First-principles data

Formula & Space group & Case & Method & Result \\
\hline
α-Al2O3 & - & Mg_Al–N_O pair, charge -1, spin 1/2, about C1 symmetry, nucleus: Al with 1 N at 1.86 Å and 5 O at 1.86 to 2.01 Å, 1.86 Å from the atom with the most spin & HSE06 & ²⁷Al C_Q -9.26 MHz; η_Q 0.27; site spin magnetisation (Voronoi-cell integration) 0.000 electrons; N_s↑ − N_s↓ in the atom's PAW sphere -0.004 electrons; local p-channel spin population (PAW-sphere projection) -0.005 electrons; d-projected spin magnetization within the atom's PAW sphere 0.002 electrons \\
wurtzite AlN & P63mc, hexagonal & Cr_Al, charge +1, spin 1, about C3v symmetry, nucleus: Al with 4 N at 1.87 to 1.94 Å, 3.07 Å from the atom with the most spin, mean of 3 alike & PBEsol on HSE06 geometries & ²⁷Al C_Q 6.19 MHz; site spin magnetisation (Voronoi-cell integration) 0.006 electrons \\